NiAs-type ScTe [P63/mmc], -1.6% uniaxial strain along [11-20] by MS2 → density of electronic states g(E) within roughly 0.2 eV on either side of the Fermi level 0.760 states/eV per atom, average band velocity magnitude at E<sub>F</sub> 3.340 10⁵ m/s, strain energy 1.494 meV atom⁻¹, applied uniaxial stress (σ > 0 for tension) -0.993 GPa
TiCaH<sub>4</sub> [R-3m] by r2SCAN meta-GGA → density of electronic states g(E) within roughly 0.2 eV on either side of the Fermi level 0.277 states/eV per atom, VRH shear modulus G 54.34 GPa, Young's modulus E in the Hill approximation 133.9 GPa, c<sub>11</sub> 146.6 GPa, c<sub>12</sub> 53.95 GPa, c<sub>13</sub> 41.00 GPa
MoZrSe<sub>4</sub> [Cm], using the TiMoSe<sub>4</sub> cell parameters by r2SCAN+SOC → density of electronic states g(E) within roughly 0.2 eV on either side of the Fermi level 0.410 states/eV per atom
RhFeTi<sub>4</sub> [P4/mmm] by LAK → density of electronic states g(E) within roughly 0.2 eV on either side of the Fermi level 0.700 states/eV per atom